Crystal, Symmetry, Case, Functional, Remark, Result
Mo(110)-(2×1) with 0.5 ML of O in threefold hollow sites, -, "N atom (bonded to 2 C and Ti; one of 2 alike) of intact adsorbed Ti(NMe2)4, adsorbed at a surface density of 0.89 × 10¹⁴ per cm²", RPBE ΔSCF on r2SCAN+rVV10 geometries, "not checked against measurements; at best metastable, as a reacted form is lower", "core-level N 1s binding-energy shift (relative to N bonded to 2 C and Ti in gaseous Ti(NMe2)4, after adding the adsorbate-free surface's work function) -0.02 eV"
SiO2 on the polar faces of GaN, -, N atom (bonded to 1 H at 1.01 Å and 3 Ga at 1.93 to 1.95 Å; bonded to the added H; 0.9 Å into the GaN from the interface at the N face (000-1) of GaN) at interstitial H (charge +1; 0.1 Å into the amorphous SiO2 from the interface at the N face (000-1) of GaN) in a stack, PBEsol ΔSCF on HSE06 geometries, atoms' shifts narrowly missed their lab check; one small model of the interface, core-level N 1s binding-energy shift (relative to the same atom without the defect) 0.56 eV; initial-state part of the N 1s shift (relative to the same atom without the defect) 0.08 eV; final-state (screening) part of the N 1s shift (relative to the same atom without the defect) 0.48 eV
hydroxyl-covered monoclinic ZrO2(-111) with a bridging OH density of 4.5 × 10¹⁴ cm⁻², -, "N atom (in C6H18N3Ti; bonded to 2 C and Ti, and to Zr of the surface; one of 2 alike) of the adsorbed product of the step O-H* + Ti(NMe2)4 → O-Ti(NMe2)3* + HNMe2, adsorbed at a surface density of 0.75 × 10¹⁴ per cm²", r2SCAN ΔSCF on r2SCAN+rVV10 geometries, not checked against measurements; the product may have lower forms, core-level N 1s binding-energy shift (relative to N bonded to 2 C and Ti in gaseous Ti(NMe2)4) -0.28 eV; initial-state part of the N 1s shift (relative to N bonded to 2 C and Ti in gaseous Ti(NMe2)4) 0.74 eV; final-state (screening) part of the N 1s shift (relative to N bonded to 2 C and Ti in gaseous Ti(NMe2)4) -1.02 eV
pseudomorphic Al0.25Ga0.75N layer on a GaN(0001) substrate, -, N atom (bonded to 4 Ga at 1.86 to 2.01 Å; 3.2 Å from the defect's centre; 4.2 Å into the GaN from the interface at the Ga face (0001) of GaN) at an N vacancy (charge +3; 4.2 Å into the GaN from the interface at the Ga face (0001) of GaN) in a stack, HSE06 ΔSCF, atoms' shifts narrowly missed their lab check; one small model of the interface; the alloy is an ordered stand-in, core-level N 1s binding-energy shift (relative to the mean line inside the GaN without the defect) 1.32 eV
cubic Y2O3, -, "complex of a Si dopant on an Y site and a N dopant on an O site, charge -2, on the Y site with 6 O at 2.25 to 2.33 Å, atom: N with 1 Si at 1.72 Å and 3 Y at 2.33 to 2.40 Å, part of the defect", r2SCAN ΔSCF, such values missed their lab check, core-level N 1s binding-energy shift (relative to N on O's site at charge -1) 0.55 eV; initial-state part of the N 1s shift (relative to N on O's site at charge -1) 0.40 eV; final-state (screening) part of the N 1s shift (relative to N on O's site at charge -1) 0.15 eV
wurtzite AlN, "P63mc, #186", "complex of the N vacancy and a S dopant on a N site, charge -2, atom: N with 4 Al at 1.84 to 2.07 Å, 3.1 Å from the defect", HSE06 ΔSCF on r2SCAN geometries, such values missed their lab check, core-level N 1s binding-energy shift (relative to the perfect crystal) -1.84 eV
fluorinated (-111) face of monoclinic-phase HfO2 carrying 18.3 fluorine atoms per square nanometer, -, "N atom (bonded to H, C and Si; one of 2 alike) of intact adsorbed SiH2(NHtBu)2, adsorbed at a surface density of 0.76 × 10¹⁴ per cm²", PBEsol ΔSCF on r2SCAN+rVV10 geometries, "not checked against measurements; the surface is metastable, as it has a lower form; a bond of the surface opens", "core-level N 1s binding-energy shift (relative to N bonded to H, C and Si in gaseous SiH2(NHtBu)2) 0.06 eV"
β-Si3N4(0001) with 6.0 OH and 6.0 NH per nm², -, "N atom (in C11H24HfN3; bonded to 2 C and Hf; N-C 1.45 Å, N-Hf 2.12 Å) of reacted HfCp(NMe2)3 (turned into C11H24HfN3 (with H from the slab, on O)), coverage 0.67 per nm²", r2SCAN ΔSCF on r2SCAN+rVV10 geometries, "not checked against measurements; the surface is metastable, as it has a lower form; other products may be lower", "core-level N 1s binding-energy shift (relative to N bonded to 2 C and Hf in gaseous HfCp(NMe2)3, a mean over 3 such atoms) -0.38 eV; initial-state part of the N 1s shift (relative to N bonded to 2 C and Hf in gaseous HfCp(NMe2)3, a mean over 3 such atoms) 0.36 eV; final-state (screening) part of the N 1s shift (relative to N bonded to 2 C and Hf in gaseous HfCp(NMe2)3, a mean over 3 such atoms) -0.74 eV"
"Si(100)(2×1) with 0.5 ML OH and 0.5 ML H paired on each dimer, with OH confined to one side of the row", -, "N atom (in C16H41HfN4; bonded to H, 2 C and Hf) of reacted Hf(NEt2)4 (turned into C16H41HfN4 (with H from the slab, on O)), adsorbed at a surface density of 0.42 × 10¹⁴ per cm²", HSE06 ΔSCF on r2SCAN+rVV10 geometries, "not checked against measurements; the surface is metastable, as it has a lower form; other products may be lower", core-level N 1s binding-energy shift (relative to N bonded to 2 C and Hf in gaseous Hf(NEt2)4) 1.60 eV
Al0.25Ga0.75N/Si3N4 heterostructure formed on the polar surfaces of Al0.25Ga0.75N, -, N atom (bonded to 3 Si at 1.70 to 1.78 Å; 1.8 Å from the defect's centre; 3.7 Å into the amorphous Si3N4 from the interface at the N face (000-1) of Al0.25Ga0.75N) at a Si dangling bond (backed by three N) (charge 0; spin moment 1 μB; 5.1 Å into the amorphous Si3N4 from the interface at the N face (000-1) of Al0.25Ga0.75N) in a stack, HSE06 ΔSCF, atoms' shifts narrowly missed their lab check; one small model of the interface; the mean of any spin-split line, core-level N 1s binding-energy shift (relative to the same atom without the defect) -0.05 eV
clean Ru(0001), -, "N atom (bonded to 2 C and Hf) of intact adsorbed Hf(NEt2)4, adsorbed at a surface density of 0.63 × 10¹⁴ per cm²", RPBE ΔSCF on r2SCAN+rVV10 geometries, "not checked against measurements; the hole is probably overscreened in this small cell; a charge-transfer final state, so the main line may lie higher", "core-level N 1s binding-energy shift (relative to N bonded to 2 C and Hf in gaseous Hf(NEt2)4, after adding the adsorbate-free surface's work function) 0.18 eV"
clean Cu(100), -, "N atom (bonded to 2 C and Hf, and to Cu of the surface; one of 3 alike) of intact adsorbed HfCp(NMe2)3, adsorbed at a surface density of 0.99 × 10¹⁴ per cm²", PBEsol ΔSCF on r2SCAN+rVV10 geometries, not checked against measurements, "core-level N 1s binding-energy shift (relative to N bonded to 2 C and Hf in gaseous HfCp(NMe2)3, a mean over 3 such atoms, after adding the adsorbate-free surface's work function) 0.48 eV"
SiO2 on Si3N4, -, N atom (bonded to 1 B at 1.50 Å and 2 Si at 1.75 to 1.78 Å; bonded to the added B; 5.2 Å into the amorphous Si3N4 from the interface) at a Si dangling bond (backed by three N) with B in place of the Si (charge 0; 6.6 Å into the amorphous Si3N4 from the interface) in a stack, HSE06 ΔSCF, atoms' shifts narrowly missed their lab check; one small model of the interface, core-level N 1s binding-energy shift (relative to the mean line inside the amorphous Si3N4 without the defect) 0.29 eV
hexagonal GaN, -, "interstitial Ni, charge 0, atom: N with 4 Ga at 1.87 to 1.96 Å, 3.5 Å from the defect", HSE06 ΔSCF on r2SCAN geometries, such values missed their lab check, core-level N 1s binding-energy shift (relative to the perfect crystal) 0.18 eV
pristine NiSi(010) in the Pnma setting with b as the smallest lattice parameter, -, "N atom (bonded to 2 C and Sn; one of 2 alike) of intact adsorbed Sn(NMe2)4, adsorbed at a surface density of 0.44 × 10¹⁴ per cm²", RPBE ΔSCF on r2SCAN+rVV10 geometries, "not checked against measurements; the thin slab distorts; the surface is metastable, as it has a lower form; at best metastable, as a reacted form is lower", "core-level N 1s binding-energy shift (relative to N bonded to 2 C and Sn in gaseous Sn(NMe2)4, after adding the adsorbate-free surface's work function) -1.58 eV"
amorphous SiO2 with 4.1 OH per nm², -, "N atom (in C6H18N3Ta; bonded to 2 C and Ta; one of 3 alike) of the adsorbed product of the step O-H* + O-Ta(NMe2)4* → (O)2Ta(NMe2)3* + HNMe2 (earlier: Ta(NMe2)5 binds at O-H and loses NMe2 as HNMe2), coverage 0.69 per nm²", HSE06 ΔSCF on r2SCAN+rVV10 geometries, "not checked against measurements; one small patch, and a learned potential made the glass; the surface is metastable, as it has a lower form; the product may have lower forms", "core-level N 1s binding-energy shift (relative to N bonded to 2 C and Ta in gaseous Ta(NMe2)5, a mean over 5 such atoms) 0.84 eV"